Computed values

At the r²SCAN+rVV10 level, BaIn4Te7 (#31) shows an electron density of states mass of 0.78 m_e, an effective density of conduction states at 300 K of 1.7e+19 per cm³, a distance to the next conduction band of 0.17 eV, a hole mass of 0.76 m_e, a hole density of states mass of 1.6 m_e and an effective density of valence states at 300 K of 5e+19 per cm³. According to hybrid DFT (HSE06), RbPuSnCl6 (#149) has a calculated least direct gap of 3.44 eV. At the r²SCAN+rVV10 level, La5P4S (#71) shows a shear modulus of 48.3 GPa, a Young's modulus of 121 GPa, a Poisson ratio of 0.25, a density of 5.20 g/cm³, a hydrostatic bulk modulus of 80.2 GPa and a universal anisotropy index of 0.82. At the r²SCAN+rVV10 level, Rb2TcI2Cl4 (I4/mmm) shows a largest spin moment within a sphere of 2.07 μB. At the hybrid DFT (HSE06) level, Sr2TeI2 (#164) shows a calculated least direct gap of 4.06 eV, a calculated band gap with spin-orbit coupling of 3.22 eV and a calculated least direct gap with spin-orbit coupling of 3.88 eV. At the DFT (r2SCAN) level, LaCo6As4 (#187) shows a nearest neighbours (Co–As) of 2.36 Å and a nearest neighbours (La–As) of 2.96 Å. At the DFT (r2SCAN) level, Y2Rh3In (#164) shows a reflectance (450 nm) of 40 %, a reflectance (550 nm) of 43 %, a reflectance (633 nm) of 54 % and a reflectance (650 nm) of 55 %. According to DFT (r2SCAN), Ta6Mo5Ir (#71) has a reflectance (450 nm) of 52 %, a reflectance (550 nm) of 57 %, a reflectance (633 nm) of 58 % and a reflectance (650 nm) of 58 %.